Calculated properties

Sb(TeO3)Cl (space group No. 62) was studied in the RPA on parting layers (on PBEsol's orbitals, with r2SCAN+D4's spacing and relaxation), where its exfoliation energy in the random phase approximation equals 31.2 meV/Å².
HfS3 (space group No. 11) was studied in the RPA on parting layers (on PBEsol's orbitals, with r2SCAN+rVV10's spacing and relaxation), where its exfoliation energy in the random phase approximation equals 18.0 meV/Å².